First-principles data

1. Ti₃SeS₂ (Cm): PBEsol shear modulus (Hill average) 103.2 GPa, Young's modulus (Hill average) 250.8 GPa